{"compound": "(0001)-oriented GaN with NH2 (θ = 0.75) and NH3 (θ = 0.25) on separate top Ga atoms, after Br-for-NH2 substitution at an areal density of 5.7 × 10¹⁴ cm⁻²", "system": "reaction NH2(surface) + 1/2 Br2(g) → Br(surface) + 1/2 N2(g) + H2(g), 1.05 nm^2 surface supercell", "method": "RPBE//r²SCAN+rVV10", "remark": "not checked against measurements; a rebuilt layer, which a real surface needn't reach; the polar slab has an unscreened field", "avg. reaction energy, zero to current coverage [eV]": -0.58}
{"compound": "initially bare tetragonal SrTiO3(001), TiO2-ended, after replacing 5.0 O per nm² by S", "system": "reaction O(surface) + 1/2 S2(g) → S(surface) + 1/2 O2(g), 1.21 nm^2 surface supercell", "method": "HSE06//r²SCAN+rVV10", "remark": "not checked against measurements; a rebuilt layer, which a real surface needn't reach", "avg. reaction energy, zero to current coverage [eV]": 1.48}
{"compound": "HBr-adsorbed MgO(100) (surface density 11.4 HBr nm⁻², no preadsorbed species)", "system": "reaction HBr(g) → HBr(surface, split or whole), 1.41 nm^2 surface supercell", "method": "rev-vdW-DF2//r²SCAN+rVV10", "remark": "not checked against measurements; a rebuilt layer, which a real surface needn't reach", "incremental reaction energy, averaged from 8.5 per nm² up to this coverage [eV]": -0.47}
{"compound": "initially bare Ru(10-10), after adsorbing 2.2 Br per nm²", "system": "reaction HBr(g) → Br(surface) + 1/2 H2(g), 0.92 nm² cell", "method": "RPBE//r²SCAN+rVV10", "remark": "r2SCAN+rVV10 missed its lab check; its electronic state is in doubt; r2SCAN+rVV10's magnetism here may be an artefact", "avg. reaction energy, zero to current coverage [eV]": -1.58}
{"compound": "initially bare Ta(110), after adsorbing 26.1 O per nm²", "system": "reaction 1/2 O2(g) → O(surface), 0.92 nm² cell", "method": "RPBE//r²SCAN+rVV10", "remark": "r2SCAN+rVV10 missed its lab check; a rebuilt layer, which a real surface needn't reach", "avg. reaction energy, zero to current coverage [eV]": -3.90, "incremental reaction energy, averaged from 19.6 per nm² up to this coverage [eV]": -3.60}
{"compound": "CoSi2(111) (Si/Co/Si trilayer termination) + 0.9 S/nm² (adsorbed on the bare surface)", "system": "reaction S(g) → S(surface), 1.10 nm^2 surface supercell", "method": "r²SCAN+rVV10", "remark": "not checked against measurements", "avg. reaction energy, zero to current coverage [eV]": -4.46}
{"compound": "initially bare Nb(110), after adsorbing 4.3 S per nm²", "system": "reaction H2S(g) → S(surface) + H2(g), 0.92 nm² cell", "method": "RPBE//r²SCAN+rVV10", "remark": "r2SCAN+rVV10 missed its lab check", "avg. reaction energy, zero to current coverage [eV]": -2.92}
{"compound": "bare Mo(211) following sulfur adsorption, 6.2 × 10¹⁴ cm⁻² S added", "system": "reaction S(g) → S(surface), 0.97 nm^2 surface supercell", "method": "r²SCAN+rVV10", "remark": "this method missed its lab check; r2SCAN+rVV10's magnetism here may be an artefact", "avg. reaction energy, zero to current coverage [eV]": -6.13}
{"compound": "initially bare VN(100) after substitution of 1.5 N per nm², each by 3 Cl", "system": "reaction N(surface) + 3 HCl(g) → 3 Cl(surface) + NH3(g), 0.67 nm^2 surface supercell", "method": "RPBE//r²SCAN+rVV10", "remark": "not checked against measurements; its electronic state is in doubt", "avg. reaction energy, zero to current coverage [eV]": -1.70}
{"compound": "bare Rh(100) following bromine adsorption, 0.9 × 10¹⁴ cm⁻² Br added", "system": "reaction HBr(g) → Br(surface) + 1/2 H2(g), 1.15 nm^2 surface supercell", "method": "rev-vdW-DF2//r²SCAN+rVV10", "remark": "r2SCAN+rVV10 missed its lab check", "avg. reaction energy, zero to current coverage [eV]": -2.02}
{"compound": "bare Al(100) following iodine adsorption, 6.3 × 10¹⁴ cm⁻² I added", "system": "reaction HI(g) → I(surface) + 1/2 H2(g), 1.27 nm^2 surface supercell", "method": "RPBE//r²SCAN+rVV10", "remark": "r2SCAN+rVV10 missed its lab check; a rebuilt layer, which a real surface needn't reach", "avg. reaction energy, zero to current coverage [eV]": -1.04}
{"compound": "initially bare NbN(100) after substitution of 1.3 N per nm², each by 3 Cl", "system": "reaction N(surface) + 3 HCl(g) → 3 Cl(surface) + NH3(g), 0.78 nm^2 surface supercell", "method": "rev-vdW-DF2//r²SCAN+rVV10", "remark": "not checked against measurements", "avg. reaction energy, zero to current coverage [eV]": -3.50}
{"compound": "clean InP(110) surface after uptake of 12.2 I atoms/nm²", "system": "reaction 1/2 I2(g) → I(surface), 1.47 nm^2 surface supercell", "method": "rev-vdW-DF2//r²SCAN+rVV10", "remark": "r2SCAN+rVV10 missed its lab check on metals; a lower structure may exist; a rebuilt layer, which a real surface needn't reach", "avg. reaction energy, zero to current coverage [eV]": -0.92, "incremental reaction energy, averaged from 10.9 per nm² up to this coverage [eV]": -0.60}
{"compound": "initially clean rutile SnO2(110) with 3.1 adsorbed HBr molecules per nm²", "system": "reaction HBr(g) → HBr(surface, split or whole), 1.29 nm^2 surface supercell", "method": "HSE06//r²SCAN+rVV10", "remark": "not checked against measurements; sensitive to the slab's thickness", "avg. reaction energy, zero to current coverage [eV]": -2.12, "incremental reaction energy, averaged from 2.3 per nm² up to this coverage [eV]": -1.69}
{"compound": "surface formed by adsorbing 7.1 N per nm² on clean NiSi(010) (Miller indices in the Pnma cell whose shortest axis is b)", "system": "reaction 1/2 N2(g) → N(surface), 1.13 nm^2 surface supercell", "method": "rev-vdW-DF2//r²SCAN+rVV10", "remark": "not checked against measurements; a rebuilt layer, which a real surface needn't reach; the starting surface has a lower form", "avg. reaction energy, zero to current coverage [eV]": -1.03, "incremental reaction energy, averaged from 3.5 per nm² up to this coverage [eV]": -1.03}
{"compound": "bare W(110) following sulfur adsorption, 3.5 × 10¹⁴ cm⁻² S added", "system": "reaction 1/2 S2(g) → S(surface), 0.85 nm^2 surface supercell", "method": "RPBE//r²SCAN+rVV10", "remark": "r2SCAN+rVV10 missed its lab check", "avg. reaction energy, zero to current coverage [eV]": -3.45, "incremental reaction energy, averaged from 1.2 per nm² up to this coverage [eV]": -3.50}